DFT results

L12 PdCu3, (111) surface, d_slab = 4.3 Å by WC => work function φ 5.0 eV
PdZnAl [No. 216], (110) surface, d_slab = 6.2 Å by GGA-PBEsol => work function φ 4.3 eV
TiNiGe [Pnma], (010) surface, 7.5 Å film by LDA => work function φ 4.7 eV
vulcanite (CuTe), sheet, thickness of 3 layers by r2SCAN+D3(BJ) => work function φ 4.5 eV
MgCuSn [No. 216], (110) surface, d_slab = 10.9 Å by LDA => work function φ 4.5 eV
Co2P [Pnma], (001) surface, 9.8 Å film by PBE+rVV10L => work function φ 4.9 eV
CoFe, (010) film, film thickness ~12 Å, {110}-oriented with respect to the parent cubic axes, W in place of the outermost Fe by WC => work function φ 4.9 eV
hcp Ni [No. 194], (10-10) surface, d_slab = 17.2 Å by LDA => work function φ 5.3 eV [experiment: Ni (Fm-3m): work function = 4.96 eV (average value)]
TaNb2N3 [No. 38], (010) surface, d_slab = 8.9 Å by r²SCAN => work function φ 4.3 eV
AuTlSe2 [No. 119], (100) surface, d_slab = 5.5 Å by GGA-PBEsol => work function φ 4.9 eV
rock-salt HfN [Fm-3m], (001) surface, 11.3 Å film by GGA-PBE => work function φ 2.3 eV [experiment: HfN (Fm-3m): work function = 3.7 eV]
ScHf3 [No. 194], (0001) surface, d_slab = 7.6 Å by GGA-PBE => work function φ 4.1 eV